Compound & Symmetry & Method & Remark & net magnetic moment μ [μ_B/atom] \\
\hline
Ca$_{2}$WO$_{5}$ & #14 & r2SCAN+U & - & 0.00 \\
Th$_{3}$MgBi$_{5}$ & #193 & r2SCAN+rVV10 & - & 0.04 \\
Y$_{16}$Bi$_{15}$MnO$_{48}$ & #1 & DFT (r2SCAN) & the magnetic order is undecided & 0.05 \\
Nb3O & R-3c & DFT (r2SCAN) & - & 0.00 \\
AgGa$_{2}$PSe$_{2}$ & #119 & r2SCAN+rVV10 & - & 0.00 \\
Nb2GeN & P63/mmc & DFT (r2SCAN) & - & 0.00 \\
KGaSb$_{4}$ & #62 & DFT (r2SCAN) & - & 0.00 \\
SrGeSe2 & Pmc21 & r2SCAN+rVV10 & - & 0.00 \\
Gd$_{3}$Rh$_{2}$Tl$_{3}$ & #189 & DFT (r2SCAN) & the magnetic order is undecided & 0.91 \\
BiIn$_{3}$Se$_{2}$ & #139 & r2SCAN+rVV10 & - & 0.00 \\
NbCuAl & #38 & DFT (r2SCAN) & - & 0.00 \\
LaTa$_{2}$O$_{6}$ & #12 & DFT (r2SCAN) & - & 0.00 \\
YU$_{2}$O$_{7}$ & #79 & DFT (r2SCAN) & the magnetic order is undecided & 0.10 \\
GaCr$_{8}$Ti$_{7}$F$_{48}$ & #139 & r2SCAN+U & the magnetic order is undecided & 0.48 \\
Ba$_{8}$In$_{8}$O$_{19}$ & #8 & DFT (r2SCAN) & - & 0.00 \\
Ca2Pd3Cu & R-3m & DFT (r2SCAN) & - & 0.00 \\